[r²SCAN] Ba2Fe6Cu3As7 [Imm2]: magnetic moment per atom = 0.0 μ_B/atom
[r²SCAN] Pb2BiO6 [P42/mnm]: mean atomic volume = 15 Å^3/atom
[r2SCAN+rVV10] Mn2C6SbBr [P3m1]: enthalpy of formation = -0.1 eV/atom
[HSE] Ba2SeBr3 [P-1]: calculated direct band gap = 3.24 eV
[r2SCAN+rVV10] Rb2CrBr4 [Cmce]: mean atomic volume = 33 Å^3/atom
[r2SCAN+rVV10] NaMnCd3P3 [R3m]: mass density = 4.92 g cm⁻³, formation energy ΔEcp relative to the most competing phases = 43 meV per atom, crystal binding energy relative to isolated atoms = 2.72 eV/atom
[r2SCAN+rVV10] Cs2TlBiCl6 [Fm-3m]: bulk elastic modulus = 21 GPa
[r²SCAN] Li2SiTeO6 [R3]: mean atomic volume = 9 Å^3/atom
[r2SCAN+U] KNa2CrO4 [I-42m]: magnetic moment per atom = 0.0 μ_B/atom
[r2SCAN+U] LiCrMo2O8 [P2]: enthalpy of formation = -2.1 eV/atom
[HSE] Rb2CdF4 [I4/mmm]: calculated direct band gap = 7.10 eV
[GGA-PBE] K2ZrSe3 [Cmc21]: mass density = 3.34 g cm⁻³, crystal binding energy relative to isolated atoms = 4.00 eV/atom